[r²SCAN] HfIr4Mg3 in P4/mmm: Bader volume averaged over Mg sites = 4.8 Å^3, Bader volume averaged over Hf sites = 11.6 Å^3, Bader volume averaged over Ir sites = 24.2 Å^3
[r²SCAN] Au5GeIn in P4/mmm: color coordinate L* = 87, a* = 1, CIELAB b* = 6, metric chroma C*_ab = 6
[r2SCAN+rVV10 shifted to the HSE06 gap] S2Sb2Se in R-3m: long-wavelength refractive index = 4.34, ε_inf = 18.8, 589 nm refractive index = 5.53, optical anisotropy Δn in the long-wavelength limit = 0.292, double refraction for 589 nm light = 1.471, threshold energy for direct absorption of 1 per micrometer = 1.23 eV
[r2SCAN+rVV10] In2(C2O4)(SeO3)2·4H2O in P-1: H–O nearest-neighbor distance = 0.97 Å, C–O nearest-neighbor distance = 1.25 Å, Se–O nearest-neighbor distance = 1.69 Å, In–O nearest-neighbor distance = 2.11 Å
[r²SCAN] Hg2PdPuO6 in C2/m: enthalpy of formation = -1.29 eV per atom
[r²SCAN] BaPtSr4 in C2/c (remark: metallic, and in good metals electrons carry most of the heat): bulk-to-shear modulus ratio = 1.54, v_l = 2.51 km/s, sound velocity v_T (shear mode) = 1.48 km/s, v_m = 1.64 km/s, Debye temperature T_D = 133 K, κ_ph,min = 0.23 W m⁻¹ K⁻¹
[r²SCAN] Ni8RhY3 in R-3m: mean atomic volume = 14.5 Å³/atom
[r²SCAN] Ca2PtZn6 in P-3m1: number of 5d electrons per platinum atom in filled states = 9.4, normalized first moment of the occupied Pt 5d projected density of states about E_F = -3.33 eV, number of 3d electrons per zinc atom in filled states = 10, normalized first moment of the occupied Zn 3d projected density of states about E_F = -7.55 eV
[r2SCAN+rVV10] CdGeS4Sr in Ama2: bulk-to-shear modulus ratio = 1.86, v_l = 4.27 km/s, sound velocity v_T (shear mode) = 2.39 km/s, v_m = 2.66 km/s, Debye temperature T_D = 274 K, κ_ph,min = 0.60 W m⁻¹ K⁻¹
[r2SCAN+U+rVV10] Br5CuKMn in C2/c: enthalpy of formation = -1.08 eV per atom
[r²SCAN] Na2O7P2Yb in P-1: enthalpy of formation = -2.64 eV per atom
[r²SCAN] MoPd2Pt3 in Cmmm: absorption cross section per particle volume (C_abs/V) for a small sphere immersed in water, 400 to 700 nm = 7.9 μm²/μm³, absorption cross section per particle volume (C_abs/V) for a small sphere immersed in water, 700 to 1350 nm = 2.5 μm²/μm³